Simulation summary

| Crystal | System | Functional | Shortest bond length W-O [Å] | Longest bond length W-O [Å] |
|---|---|---|---|---|
| bare monoclinic WO3(001) | surface W atom (bonded to 5 O; 2.4 Å below the surface's top heavy atom; one of 4 alike) | r²SCAN+rVV10 | 1.73 | 1.91 |